DFT results

We ran GGA-PBE on the (11-20) surface of ScAlN2 in R-3m (4.6 Å film) and found that its ionization potential is 3.64 eV.
When the (010) face of Ta2AsP in Imm2, #44 (film 3.4 angstroms in thickness) is calculated with GGA-PBE, the ionization potential is 4.80 eV.
We ran GGA-PBEsol on an ultrathin sheet of SnPtTeSSe2 (remark: doubtful) and found that its ionization potential is 5.36 eV.
We ran AM05 on the (001) surface of ZrTiO4 in C2/m (19.4 Å film) and found that its ionization potential is 7.94 eV.
When the (110) surface of MgSnP2 in I-42d (8.4 Å film) is calculated with revTPSS, the ionization potential is 5.49 eV.
We ran GGA-PBE on the (11-20) face of In2Ga2AlSb5 in R3m, #160 (film 9.0 angstroms in thickness) and found that its ionization potential is 4.62 eV.
When the (11-20) surface of Mg4S3Te in P3m1 (8.3 Å film) is calculated with rSCAN, the ionization potential is 6.03 eV.
When the (001) face of AgAsO2 in C2, #5 (film 6.3 angstroms in thickness) is calculated with r²SCAN, the ionization potential is 5.23 eV.